Computed values

formula & system & method & remark & stepwise reaction energy per added molecule for a coverage increase from 4 to 4.7 molecules/nm² [eV] & stepwise reaction energy per added molecule for a coverage increase from 4.7 to 5.4 molecules/nm² [eV] & stepwise reaction energy per added molecule for a coverage increase from 5.4 to 6.1 molecules/nm² [eV] \\
\hline
bare Cu(111) & inhibitor layer of benzoic acid (bound by PhCOOH → C7H5O2* + ½ H2), 1.48 nm² cell & r²SCAN+rVV10 & this method missed its lab check on layers' densities and losses & -1.40 & -0.59 & 1.99 \\